DFT results

We ran HSE06 + one-dimensional multiphonon theory on V<sub>In</sub>–Li<sub>Zn</sub> in monoclinic InGaZnO<sub>4</sub> in P2/m, monoclinic (cation-ordered structure, In site coordinated by 6 O, average distance 2.19 Å, total magnetic moment 2 μB for q = 0 and 1 μB for q = -1) (remark: the same atoms are lower as another defect; such values missed their lab check badly, and real capture can be far faster) and found that its direct nonradiative multiphonon electron capture cross section at T = 300 K, initial charge state 0 is 3e-17 cm², its direct nonradiative multiphonon electron capture cross section at T = 150 K, initial charge state 0 is 9.7e-18 cm², its direct nonradiative multiphonon electron capture cross section at T = 450 K, initial charge state 0 is 6e-17 cm², its direct multiphonon rate coefficient for electron capture at T = 300 K into the defect with initial charge q = 0 is 6.9e-10 cm³/s and its apparent activation energy for thermally activated electron capture, from σ<sub>n</sub>(T) near 300 K, capture at charge 0 is 0.05 eV.
We ran rev-vdW-DF2//r²SCAN+rVV10 on the etch step (*Ge)2(*GeH)GeH + H2O(g) + H2O(g) → (*Ge)(*GeH)GeH(OH) + *GeH + H2O(g) (H2O breaking the Ge-Ge back bond, with a second H2O as the proton's relay) on hydrogen-passivated Ge(100)-2×1 surface with one hydrogen atom on each dimer atom (1.28 nm² slab model) (remark: not checked against measurements) and found that its co-adsorption energy of the two reactant molecules (negative if bound) is -0.58 eV, its overall reaction energy (isolated reactants to isolated products) is 0.74 eV, its reaction energy from separated reactants to adsorbed products is 0.35 eV and its desorption energy E<sub>des</sub> of the volatile product is 0.38 eV.
When Cu<sub>i</sub> in corundum (Al<sub>2</sub>O<sub>3</sub>) (charge +2, spin 1/2, about Ci symmetry, nucleus: Al with 6 O at 1.81 to 1.99 Å and 1 Cu at 2.25 Å, 2.25 Å from the atom with the most spin, mean of 2 alike) is calculated with HSE06 (remark: the isotropic part lacks core polarization), the aluminum-27 A-tensor principal value closest to zero is -3.92 MHz, the intermediate-magnitude principal value of the ²⁷Al hyperfine tensor is -6.38 MHz and the largest-magnitude principal value of the ²⁷Al hyperfine tensor is -6.96 MHz.
We ran HSE06 on wurtzite Zn<sub>0.67</sub>Mg<sub>0.33</sub>O doped with Y (8.33% of cation sites), charge-compensated by cation vacancies (4.17% of cation sites) (cell and ions relaxed to zero stress, single Zn<sub>26</sub>Mg<sub>16</sub>Y<sub>4</sub>O<sub>48</sub> SQS cell) (remark: this method missed its lab check) and found that its calculated VBM–CBM gap (counting any defect levels) is 3.1 eV.
We ran optB88-vdW//r²SCAN+rVV10 on the reaction O-H* + B2H6 → O-BH2* + BH3* + H2 (with further changes of bonds) on amorphous Si2N2O with 1.7 NH2, 3.4 OH and 3.4 NH per nm² (1.18 nm² cell) (remark: r2SCAN+rVV10 missed its lab check on barriers; a lower path may exist; its edge-sharing tetrahedra may be unusually reactive; one patch of a glass that a learned potential made; other bonds change too; the slab has a lower form) and found that its activation energy E<sub>a</sub> referenced to the adsorbed state is 0.85 eV and its E<sub>TS</sub> relative to the separated reactants is 0.40 eV.
When rhombohedral Li<sub>3</sub>Ga<sub>2</sub> in R-3m, rhombohedral (r2SCAN-optimized geometry) is calculated with HSE06, the ρ₀λ product along a (constant mean free path approximation) is 14.6 ×10⁻¹⁶ Ω m², the (ρ₀λ)_c, constant mean free path is 17.9 ×10⁻¹⁶ Ω m² and the ρ×λ figure of merit (constant mean free path, from the isotropic average of the conductivity tensor) is 15.5 ×10⁻¹⁶ Ω m².
We ran LAK on r²SCAN geometries on an O atom (bonded to 2 In and 1 Ga; 3.19 Å from the defect) at an O vacancy (charge 0; the missing O was bonded to 3 In; nearest metals In at 1.4 Å, In at 2.1 Å, In at 2.2 Å, In at 3.2 Å and In at 3.6 Å) in amorphous In-Ga-Zn oxide (In:Ga:Zn = 10:1:1) (remark: such values missed their lab check; a learned potential made the glass) and found that its ¹⁷O NMR quadrupolar coupling parameter C_Q is 4.15 MHz.
We ran scalar-relativistic ωB97M-V on a free pair of neutral helium and rhenium atoms (lowest-lying state found, central collision (b = 0), energy in the centre-of-mass frame) (remark: not checked against measurements) and found that its closest-approach distance at 300 eV is 0.4737 Å, its closest-approach distance at 1000 eV is 0.2991 Å and its closest-approach distance at 3000 eV is 0.1836 Å.
When the reaction C (second layer) + Si (top layer) → C (top layer) + Si (second layer) (direct exchange between the top two layers; the two bonded atoms swap places directly, with no adatom or vacancy to help) on H-covered Si(001)-2×1, strained by +1.5% in its plane (2.44 nm² cell) is calculated with r²SCAN+rVV10 (remark: not checked against measurements), the barrier height is 2.94 eV and the barrier for the reverse reaction is 3.51 eV.
We ran r²SCAN+rVV10 on the reaction Si-O + HF → Si-F + H-O of one molecule with one Si-O bond in amorphous SiOCN with 11% H (modelled as Si40O40N18C10H14) (at one 1.64 Å bond picked for a low product, with the attacked Si bonded to 3 O and 1 C, and the leaving O to 2 Si at an angle of 144° to the bond, at the transition state) (remark: the glass is a bond-switching model) and found that its wavenumber of the imaginary mode with the remaining glass immobilised is 365 cm^-1, its Si···O separation of the attacked centre and the leaving atom is 1.84 Å, its d(Si–F) between the attacked atom and the F from the molecule is 2.04 Å, its d(F_molecule–H_transferred) is 1.19 Å and its d(O_leaving–H_transferred) is 1.16 Å.
We ran ωB97M-V without VV10//ωB97X-D3(BJ) on gaseous Ru(CO)(PMe3) (name: carbonyl(trimethylphosphine)ruthenium) (remark: not checked against measurements; a ground state's spin is unsure) and found that its isotropic static electronic polarizability is 19.3 Å^3.
When a vacant In lattice site in wurtzite InN in P6<sub>3</sub>mc, hexagonal (q = -3, without phonon-carrier scattering, orientational average) is calculated with PBEsol (partly with r²SCAN force constants) + T-matrix and Boltzmann transport (remark: the same calculation in r2SCAN missed its lab check on dopants that give free carriers; the defect's scattering is probably a little low; rough, as it's largely extrapolated to long waves; the host's gap nearly or wholly closes in this functional; a lower structure may have been missed; this charge state may not be the stable one), the lattice thermal conductivity κ<sub>L</sub> (300 K, 1e21 defects/cm³) is 9.21 W/m·K.